DFT results

crystal, space group, method, remark, Fermi velocity averaged over the Fermi surface [10⁵ m/s]
Ir2ZnSi, "P4/mmm, No. 123", HSE, doubtful, 6.831
TaAu, "P4/nmm, No. 129", vdW-DF3-opt1, doubtful, 4.972
SnBi3, Pmm2, LDA, doubtful, 6.512
ScRhAu2, "P4/mmm, No. 123", optB88-vdW, doubtful, 4.311